DFT results

[HSE] Li2ZnZr2N4 (P3m1): computed E_g^dir = 2.58 eV, computed SOC-corrected band gap = 1.75 eV, theoretical density = 5.29 g/cm^3, E_hull (compound itself excluded from the hull) = 60 meV atom⁻¹
[HSE] GdN4NaSi2 (Pca2_1, No. 29): computed E_g^dir = 4.36 eV, theoretical density = 5.14 g/cm^3, E_hull (compound itself excluded from the hull) = 42 meV atom⁻¹
[HSE] CuMgZnAlSe4 (I-4): computed E_g^dir = 2.53 eV
[HSE] Cu3Li3P2Se8 (I-43m, No. 217): computed E_g^dir = 0.59 eV
[HSE] ClO4Sr2Ta (Pbcm, No. 57): computed E_g^dir = 5.81 eV, computed SOC-corrected band gap = 5.79 eV
[HSE] AlAs2BaLi (Fddd, No. 70): computed E_g^dir = 1.29 eV, computed SOC-corrected band gap = 1.17 eV
[HSE] Sr5H2Si2O8 (P21/c): computed E_g^dir = 5.31 eV, computed SOC-corrected band gap = 5.31 eV, theoretical density = 3.66 g/cm^3, E_hull (compound itself excluded from the hull) = 21 meV atom⁻¹
[HSE] Cd2NbSbO7 (Ima2): computed E_g^dir = 3.87 eV